Simulation summary

Compound; Symmetry; Functional; Remark; Calculated E_gap [eV]
Li3Nd2SmTe6; C2/m; HSE06 hybrid DFT; 4f levels left out; 1.33
MgAu4Zn2Ga; R-3m, rhombohedral; r2SCAN meta-GGA; -; 0.00
La5Co2Sn; I4/mcm; r2SCAN meta-GGA; -; 0.00
Sc4PtAl; F-43m, cubic; r2SCAN meta-GGA; -; 0.00